Calculated properties

| compound | space group | functional | α_e | polaronic binding energy of a conduction electron [meV] | conduction-band polaron mass [m₀] | valence-band Fröhlich constant | average LO phonon energy [meV] |
|---|---|---|---|---|---|---|---|
| monoclinic CsAs3O8 | C2/c, monoclinic | r2SCAN | 2.78 | 138 | 0.88 | 6.94 | 48 |